First-principles data

| crystal | space group | case | functional | remark | surface energy [J/m2] |
|---|---|---|---|---|---|
| rutile GeO2 | P42/mnm | (100) surface, 11.1 Å film | LAK | doubtful: it includes the strain energy of another functional's geometry | 1.2 |